Calculations on tetragonal zinc tungsten oxide ZnWO4 [I-4] with r2SCAN yield a hole effective mass in the heaviest direction of 32.5 m_e, a vertical energy spacing from the valence band edge to the next band below of 0.09 eV, a minimum CB to CB+1 separation ΔE_min around the CBM of 0.19 eV and a minimum splitting between the top two valence bands near the VBM of 0.00 eV. With r²SCAN+rVV10, we obtain for NaAg2BiCl6 [R-3] a hole effective mass in the heaviest direction of 4.95 m_e, a vertical energy spacing from the valence band edge to the next band below of 0.20 eV, a minimum CB to CB+1 separation ΔE_min around the CBM of 0.24 eV and a minimum splitting between the top two valence bands near the VBM of 0.06 eV. Calculations on tetragonal LiInGeO4 [P4122] with r²SCAN+rVV10 yield a hole effective mass in the heaviest direction of 5.59 m_e, a vertical energy spacing from the valence band edge to the next band below of 0.00 eV, a minimum CB to CB+1 separation ΔE_min around the CBM of 1.75 eV, a minimum splitting between the top two valence bands near the VBM of 0.00 eV, an energy of the lowest opposite-spin conduction state above the conduction band minimum of 0.00 eV and a splitting between the spin-up and spin-down valence band maxima of 0.00 eV. With r2SCAN, we obtain for monoclinic Bi(IO3)2Br [C2] a hole effective mass in the heaviest direction of 2.94 m_e, a vertical energy spacing from the valence band edge to the next band below of 0.23 eV, a minimum CB to CB+1 separation ΔE_min around the CBM of 0.43 eV and a minimum splitting between the top two valence bands near the VBM of 0.11 eV. With r²SCAN+rVV10, we obtain for trigonal Pb(IO3)2 [P-3] a hole effective mass in the heaviest direction of 7.63 m_e, a vertical energy spacing from the valence band edge to the next band below of 0.42 eV, a minimum CB to CB+1 separation ΔE_min around the CBM of 0.47 eV and a minimum splitting between the top two valence bands near the VBM of 0.35 eV. With r2SCAN, we obtain for tetragonal K2CdI2F2 [I4/mmm] a hole effective mass in the heaviest direction of 13.42 m_e, a vertical energy spacing from the valence band edge to the next band below of 0.00 eV, a minimum CB to CB+1 separation ΔE_min around the CBM of 3.00 eV and a minimum splitting between the top two valence bands near the VBM of 0.00 eV. With r²SCAN+rVV10, we obtain for orthorhombic hafnium tin oxide HfSnO4 [Cmmm] a hole effective mass in the heaviest direction of 2.06 m_e, a vertical energy spacing from the valence band edge to the next band below of 0.62 eV, a minimum CB to CB+1 separation ΔE_min around the CBM of 1.92 eV and a minimum splitting between the top two valence bands near the VBM of 0.52 eV. With r²SCAN+rVV10, we obtain for LiGaO2 [Pna21] a hole effective mass in the heaviest direction of 4.21 m_e, a vertical energy spacing from the valence band edge to the next band below of 0.09 eV, a minimum CB to CB+1 separation ΔE_min around the CBM of 3.17 eV, a minimum splitting between the top two valence bands near the VBM of 0.01 eV, an energy of the lowest opposite-spin conduction state above the conduction band minimum of 0.00 eV and a splitting between the spin-up and spin-down valence band maxima of 0.00 eV. With r²SCAN+rVV10, we obtain for tetragonal PbThSi2O8 [I-4m2] a hole effective mass in the heaviest direction of 2.88 m_e, a vertical energy spacing from the valence band edge to the next band below of 0.34 eV, a minimum CB to CB+1 separation ΔE_min around the CBM of 5.00 eV and a minimum splitting between the top two valence bands near the VBM of 0.03 eV. Calculations on trigonal CdAs2O6 [P-31m] with r²SCAN+rVV10 yield a hole effective mass in the heaviest direction of 1.79 m_e, a vertical energy spacing from the valence band edge to the next band below of 0.19 eV, a minimum CB to CB+1 separation ΔE_min around the CBM of 2.86 eV and a minimum splitting between the top two valence bands near the VBM of 0.00 eV. Calculations on cubic lithium thallium indium chloride LiTl2InCl6 [Fm-3m] with r²SCAN+rVV10 yield a hole effective mass in the heaviest direction of 1.73 m_e, a vertical energy spacing from the valence band edge to the next band below of 0.10 eV, a minimum CB to CB+1 separation ΔE_min around the CBM of 3.02 eV and a minimum splitting between the top two valence bands near the VBM of 0.00 eV. Calculations on matlockite-type BiOI with r2SCAN yield a hole effective mass in the heaviest direction of 7.19 m_e, a vertical energy spacing from the valence band edge to the next band below of 0.21 eV, a minimum CB to CB+1 separation ΔE_min around the CBM of 0.63 eV and a minimum splitting between the top two valence bands near the VBM of 0.00 eV. Calculations on cubic cesium sodium bismuth chloride Cs2NaBiCl6 [Fm-3m] with r²SCAN+rVV10 yield a hole effective mass in the heaviest direction of 2.81 m_e, a vertical energy spacing from the valence band edge to the next band below of 0.88 eV, a minimum CB to CB+1 separation ΔE_min around the CBM of 0.62 eV and a minimum splitting between the top two valence bands near the VBM of 0.56 eV.